Calculated properties

Calculations on RbInO (space group C2/m) with r2SCAN+rVV10 yield an energy of formation of -1.3 eV/atom.
With r2SCAN+U+rVV10, we obtain for CsRbMnCl4 (space group P21/m) an energy of formation of -2.0 eV/atom.
Calculations on Tl₂YAcSe₄ (space group P2/m, #10) with r2SCAN+rVV10 yield an energy of formation of -1.6 eV/atom.
Calculations on Co₄Ga (space group I4/m, #87) with r²SCAN yield an energy of formation of 0.0 eV/atom.
Calculations on La₆Rh₂O (space group P2₁/c, #14) with r²SCAN yield an energy of formation of -1.1 eV/atom.
With r²SCAN, we obtain for HfCr₂ (space group Fd3̄m, #227) an energy of formation of 0.1 eV/atom.
Calculations on LiCuPu2O2Se2 (space group P-4m2) with r²SCAN yield an energy of formation of -2.2 eV/atom.
With r²SCAN, we obtain for Sr3Al3Si2 (space group Cmcm) an energy of formation of -0.4 eV/atom.
With r2SCAN+U+rVV10, we obtain for Ca3Fe2O5Br2 (space group I4/mmm) an energy of formation of -2.4 eV/atom.
With r²SCAN, we obtain for LaCoGaN (space group P4/nmm, #129) an energy of formation of -0.8 eV/atom.
With r2SCAN+rVV10, we obtain for BaCeAuSe2S (space group Cmcm) an energy of formation of -1.8 eV/atom.
With r²SCAN, we obtain for La₂ZnGa₇ (space group P4̄m2, #115) an energy of formation of -0.6 eV/atom.